Calculated properties

1. Ca3UN4 (I4/mmm, no. 139): HSE06 hybrid DFT magnetization M 0.00 μB per atom
2. MgMnF5 (C2/c, no. 15): r2SCAN+U magnetization M 0.00 μB per atom
3. BaMgTe2O7 (Ama2, no. 40): HSE06 hybrid DFT magnetization M 0.00 μB per atom
4. MgV3O8 (P21/c): r2SCAN+U (remark: the magnetic order is undecided) magnetization M 0.08 μB per atom